| Crystal | Symmetry | Functional | Magnetic moment per atom [μB per atom] |
|---|---|---|---|
| BaNi2HfO6 | Immm | r2SCAN+U | 0.0 |
| tantalum manganese carbide (Ta3Mn3C) | No. 123 | r²SCAN | 0.5 |